First-principles data

Calculations on the etch step (*O)3Si(OH) + HF(g) + HF(g) → (*O)2SiF(OH) + *OH + HF(g) (HF breaking the Si-O back bond, with a second HF as the proton's relay) on a-SiO2 surface, OH coverage 4.1 nm⁻² (at a site where one Si atom starts bonded to O at 1.60, O at 1.63, O at 1.64, O at 1.64 Å, 1.45 nm² cell) with ωB97M-V//r²SCAN+rVV10 (remark: not checked against measurements; one patch of a glass that a learned potential made; one site of one small amorphous model; the surface is metastable, as it has a lower form) yield a coadsorption energy of the two molecules before reaction (negative = bound) of -1.15 eV.

Calculations on the etch step (*N)SiF3 + HF(g) + H2O(g) → *NH + H2O(g) + SiF4(g) (HF breaking the last Si-N back bond, with H2O as the proton's relay; once the site has reacted with 2 HF; the site also has a dative bond to *NH2) on β-Si3N4(10-10) with a mixed termination of 4.5 NH2 nm⁻² and 4.5 NH nm⁻² (1.32 nm² cell) with HSE06-D3(BJ)//r²SCAN+rVV10 (remark: not checked against measurements) yield a coadsorption energy E_coads of both reactant molecules (negative = bound) of -1.45 eV, an overall reaction energy (isolated reactants to isolated products) of -0.24 eV, a reaction energy from separated reactants to adsorbed products of -1.75 eV and a ΔE_des for removal of both gas-phase products of 1.51 eV.

Calculations on the etch step (*N)(*O)2Si(NH2) + HF(g) + NH3(g) → (*O)2SiF(NH2) + *NH + NH3(g) (HF breaking the Si-N back bond, with NH3 as the proton's relay) on amorphous Si2N2O with 1.7 NH2, 3.4 OH and 3.4 NH per nm² (at the Si that starts bonded to O at 1.63, O at 1.64, N at 1.71 and N at 1.72 Å, whose 1.72 Å bond breaks, 1.18 nm² cell) with r²SCAN+rVV10 (remark: not checked against measurements; a proton is already shared or passed in the adsorbed state; one patch of a glass that a learned potential made; one site of one small amorphous model; other bonds change too; the surface is metastable, as it has a lower form) yield a coadsorption energy E_coads of both reactant molecules (negative = bound) of -1.73 eV.

Calculations on the etch step (*Ge)2(*SiH)Ge(OH) + H2O(g) + H2O(g) → (*Ge)(*SiH)Ge(OH)2 + *GeH + H2O(g) (H2O breaking the Ge-Ge back bond, with a second H2O as the proton's relay) on Si0.5Ge0.5(100)-2×1 with one H saturating the dangling bond of each dimer atom (1.22 nm² cell) with rev-vdW-DF2//r²SCAN+rVV10 (remark: not checked against measurements; one random arrangement of the alloy) yield a coadsorption energy E_coads of both reactant molecules (negative = bound) of -0.91 eV, an overall reaction energy (isolated reactants to isolated products) of 0.37 eV, a reaction energy from separated reactants to adsorbed products of -0.09 eV and an E_des of the gaseous product of 0.45 eV.

With HSE06-D3(BJ)//r²SCAN+rVV10, we obtain for the etch step (*Si)3Si(OH) + H2O(g) + NH3(g) → (*Si)2Si(OH)2 + *SiH + NH3(g) (H2O breaking the Si-Si back bond, with NH3 as the proton's relay) on H-terminated Si(111) (one H per surface Si atom) (1.15 nm² cell) (remark: not checked against measurements) a coadsorption energy E_coads of both reactant molecules (negative = bound) of -0.97 eV, an overall reaction energy (isolated reactants to isolated products) of -0.03 eV, a reaction energy from separated reactants to adsorbed products of -0.23 eV and an E_des of the gaseous product of 0.20 eV.